Crystal; Method; Remark; Result
Pm3̄m cesium chloride (110)/P2₁/c lanthanum oxyorthosilicate (010); r2SCAN+rVV10; -; "interfacial work of separation 0.461 J m-2; shortest film–substrate distance 2.76 angstrom; interface dipole potential step ΔV -0.837 eV"
C2/m gallium oxide (100) with a Pnnm iron diarsenide (101) overlayer, lattice match 2; r2SCAN+rVV10 with HSE06 band edges; -; "VBM of FeAs₂ relative to Ga₂O₃ 2.98 eV; CBM of FeAs₂ relative to Ga₂O₃ 0.137 eV"
Im-3m Na(110) on I4/mmm Mn2Au(001), fit 4; r2SCAN+rVV10; -; "interfacial work of separation 1.64 J m-2; shortest film–substrate distance 2.96 angstrom; ΔΦ (Na relative to Mn₂Au) -1.72 eV"
gallium antimonide/Zn₀.₂₅Cd₀.₆₂₅Mg₀.₁₂₅Se (substrate: GaSb(110)); HSE06 + spin-orbit coupling; this method failed a lab check: barrier for electrons; CBM of Zn₀.₂₅Cd₀.₆₂₅Mg₀.₁₂₅Se relative to GaSb -0.591 eV
F4̄3m aluminum antimonide (100) with a F4̄3m titanium nickel tin (110) overlayer, lattice match 2; r2SCAN+rVV10 with HSE06 band edges; -; "VBM of TiNiSn relative to AlSb 0.0523 eV; CBM of TiNiSn relative to AlSb -0.907 eV"
Fm3̄m hafnium nitride (100) contact to F4̄3m gallium antimonide (110); r2SCAN+rVV10 with HSE06 band edges; this method failed a lab check: a barrier's change between two metals on one substrate; "ΦBn 0.783 eV; ΦBp -0.169 eV"
a-SiO₂ covered by AuCo; r2SCAN with HSE06 band edges; "a learned potential made the glass; doubtful"; ΦBp 4.43 eV
P4₁2₁2 silica(101)/P6₃mc cadmium selenide (101̄0), lattice match 2; r2SCAN+rVV10; -; "interfacial work of separation 1.03 J m-2; shortest film–substrate distance 1.83 angstrom; interface dipole potential step ΔV 1.28 eV"
P3̄m1 discandium carbide (0001)/Fm3̄m aluminum(100), lattice match 4; r2SCAN+rVV10; -; "interfacial work of separation 3.02 J m-2; shortest film–substrate distance 2.91 angstrom; ΔΦ (Sc₂C relative to Al) 0.0725 eV"
nickel(100)/monolayer gallium(II) sulfide contact; r2SCAN+rVV10 with HSE06 band edges; this method failed a lab check: a barrier's change between two contacts, against spectra; "ΦBn 0.857 eV; ΦBp 2.42 eV"
I4/mmm titanium trialuminide (112)/P4₂/mnm iridium oxide (100); r2SCAN+rVV10; -; "interfacial work of separation 4.67 J m-2; shortest film–substrate distance 1.76 angstrom; ΔΦ (TiAl₃ relative to IrO₂) -2.01 eV"
P6₃mc aluminum nitride (101̄0)/I4/mmm Ba₂HfS₄(001); r2SCAN+rVV10; -; "interfacial work of separation 1.76 J m-2; shortest film–substrate distance 2.37 angstrom; interface dipole potential step ΔV 1.90 eV"
Pm3̄m barium zirconate (100)/F4̄3m aluminum arsenide (110); r2SCAN+rVV10; -; "interfacial work of separation 1.06 J m-2; shortest film–substrate distance 1.79 angstrom; interface dipole potential step ΔV -1.84 eV"
P6₃/mcm pentatitanium trisilicide (101̄0)/Pa3̄ palladium diarsenide (110); r2SCAN+rVV10; -; "interfacial work of separation 3.23 J m-2; shortest film–substrate distance 2.32 angstrom; ΔΦ (Ti₅Si₃ relative to PdAs₂) -1.20 eV"
P-62m Pd2Ge(10-11) on Fm-3m Na2S(110); r2SCAN+rVV10; -; "shortest film–substrate distance 2.40 angstrom; interface dipole potential step ΔV 1.43 eV"
P-3m1 PtSe2(0001) on R3m KNO3(11-20); r2SCAN+rVV10 with HSE06 band edges; this method failed a lab check: a barrier's change between two metals on one substrate; "ΦBn 2.25 eV; ΦBp 2.80 eV"